crystal & space group & case & theory & remark & result \\
\hline
wurtzite GaN & P63mc & Mn on Ga's site next to S on N's site, in its lowest form at each charge & hybrid DFT (HSE06) & not checked against measurements & lowest principal value of the elastic dipole (positive if it expands the crystal) (charge +1, Fermi level at the valence band top) 13.7 eV; middle principal value of the elastic dipole (positive if it expands the crystal) (charge +1, Fermi level at the valence band top) 15.3 eV; highest principal value of the elastic dipole (positive if it expands the crystal) (charge +1, Fermi level at the valence band top) 21.5 eV \\
atomic I adsorbed on Ni-terminated δ-Ni2Si(100) (axes b < a < c) precovered with 22.9 Ni per nm² & - & surface cell area 1.05 nm² & RPBE//rev-vdW-DF2 & the same calculation in rev-vdW-DF2 missed its lab check on clean surfaces & adsorption energy (negative if bound) -2.58 eV; change in adsorption energy from the clean surface (positive if weaker) -0.04 eV \\
surface reaction Rh(CH$_{2}$CHCH$_{2}$)(CO)$_{2}$_ads → Rh(CO)$_{2}$_ads + CH$_{2}$CHCH$_{2}$_ads on Rh(211) with a H precoverage of 11.2 × 10¹⁴ atoms/cm² & - & surface cell area 1.07 nm² & harmonic transition-state theory on r2SCAN+rVV10//rev-vdW-DF2 & the same calculation in rev-vdW-DF2 missed its lab check on clean surfaces' barriers; the slab's lower magnetic state isn't used; may be too fast, as any rise to the separated fragments isn't counted & log10 of the forward rate constant in s⁻¹ (200 °C) 7.7; log10 of the forward rate constant in s⁻¹ (300 °C) 8.7; log10 of the forward rate constant in s⁻¹ (400 °C) 9.4; log10 of the reaction probability per collision from the gas (300 °C, if the layer doesn't block it) 0.0 \\
amorphous HfO$_{2}$ surface at a coverage of 6.7 F atoms per nm² & - & Mo atom (bonded to 6 F, and to O of the surface) of intact adsorbed MoF6, coverage = 0.84/nm2 & r2SCAN ΔSCF on r2SCAN+rVV10 geometries & not checked against measurements; one small patch, and a learned potential made the glass; the surface is metastable, as it has a lower form; a bond of the surface opens; less sure for a transition metal in a compound & initial-state part of the Mo 3d5/2 shift (relative to Mo bonded to 6 F in gaseous MoF6) -1.27 eV \\
bare Mo(110) & - & band of the C-H stretch of CH3 bonded to C (the lower in wavenumber of 2 such; one mode per cell) at the reacting site before the step Et* → CH2=CH2* + H* (earlier: Et is adsorbed alone), 1.1 nm² cell & r2SCAN+rVV10 & - & mean length of the stretching bonds 1.155 Å; Cartesian force constant between the bond's two atoms (along the bond) 15.9 eV/Å² \\
MgO & Fm-3m & interstitial H, net spin 0 μB at charge +1 and 1 μB at charge 0 & hybrid DFT (HSE06) & one charge is never the lowest (negative U); one vibration describes it poorly; from an extrapolated curve; such barriers missed their lab check, and real ones can be far lower & classical capture barrier from the configuration-coordinate curves (electron capture at charge +1) 0.51 eV; Marcus capture barrier (electron capture at charge +1) 0.38 eV \\
N on Si's site with added H near the interface of SiO2 on Si0.75Ge0.25(001) strained to Si & - & 3.8 angstroms inside the Si$_{0.75}$Ge$_{0.25}$ from interface 1 & hybrid DFT (HSE06) & one site in one model; one charge is only metastable; the passivant doesn't stay bonded at the defect; this method missed its lab check & transition level above valence band of Si0.75Ge0.25 (0/-1) 1.22 eV \\
sinoite (disilicon dinitride oxide) & - & B substituting for Si paired with a N antisite on the O site (B$_{Si}$–N$_{O}$), charge +1, spin 1/2, about C1 symmetry, nucleus: Si with 4 N at 1.66 to 1.77 Å, 1.75 Å from the atom with the most spin & PBEsol on HSE06 geometries & the isotropic part lacks core polarization & isotropic ²⁹Si hyperfine coupling a 28.7 MHz; axial ²⁹Si hyperfine coupling b (A∥ = a + 2b) 2.04 MHz \\